DFT results

Crystal	Symmetry	Method	Result
W3VS8	P-6m2	PBE+D3(BJ)	lattice parameter a 3.151 Å; cell parameter along the c axis 23.96 Å; ρ 6.924 g cm⁻³; average distance from each atom to its closest neighbor 2.391 Å; minimum first-shell distance around V 2.344 Å; longest V bond length in the first coordination shell 2.344 Å
IrWO5	Amm2	GGA-PBEsol	lowest Γ-point phonon frequency excluding acoustic modes (imaginary reported as negative) 74.84 cm⁻¹